Simulation summary

[GW (G0W0 from PBE)] BaTiO3 (Amm2), +2.4% biaxial strain in the (001) plane: theoretical VBM–CBM gap = 3.75 eV [measured: unstrained BaTiO3 (tetragonal, P4mm): band gap = 3.26 eV (298 K)]
[r2SCAN+rVV10] β-MoGe2: theoretical VBM–CBM gap = 0.00 eV [measured: MoGe2 (phase not stated): band gap = 0 eV (metallic, no gap)]
[AM05] In3Ga2AlP6 (P3m1), (0001) plane strained biaxially by +2.4%: theoretical VBM–CBM gap = 0.64 eV
[PBE0@PBE] AuAsP2O7 (C2), on the lattice of AuSbP2O7: theoretical VBM–CBM gap = 4.35 eV